DFT results

Q: What does r2SCAN+SOC give for the neutral B_P defect in BaIr2BP (I4mm) (cell size N_atoms = 25)?
A: The density of states within about 0.4 eV of the Fermi energy is 0.273 states/eV per atom.

Q: What does DFT-PBEsol give for Y4Zn2SnSiN8 (Cm)?
A: The D_calc is 4.955 g/cm^3, the average nearest-neighbor distance ⟨dNN⟩ is 1.975 Å, the a-axis lattice constant is 10.56 Å, the lattice constant b is 6.980 Å, the lattice parameter c is 8.428 Å and the cell angle beta (conventional cell) is 126.5 deg.

Task: estimate the DFT-r2SCAN result for the Sn_Ge defect in La3Al4Ge2 (C2/m) (1 out of 6).
Answer: a-axis lattice constant 11.73 Å, lattice constant b 4.362 Å, lattice parameter c 8.800 Å, average of the 3 shortest interatomic distances from the doping site 2.631 Å and relative change in volume per atom 1.556 %

Task: estimate the OFR2 result for the neutral v_Ge defect in Sc3Ag4Ge2 (P31m) (27-atom supercell, elemental reference states) (remark: doubtful: it includes the strain energy of another functional's geometry).
Answer: E_form 2.49 eV

Task: estimate the DFT-r2SCAN result for the La_Ba defect in BaYIn2 (P4/mmm) (1 out of 8).
Answer: density of states within about 0.4 eV of the Fermi energy 0.617 states/eV per atom

Task: estimate the DFT-r2SCAN result for a (010) slab of IrPTe (Pca2_1) (film 6.1 angstroms in thickness).
Answer: specific surface energy 0.76 J/m^2

Task: estimate the rVV10 result for the In_Sn defect in SnSb4Se7 (P2_1/m) (1 out of 4).
Answer: calculated electronic gap between occupied and empty levels 0.000 eV

Task: estimate the r2SCAN+rVV10 result for the (010) surface of Ag2CrGaF8 (Cmmm) (11.4 Å film).
Answer: largest single-site spin moment (m_max) 2.536 μB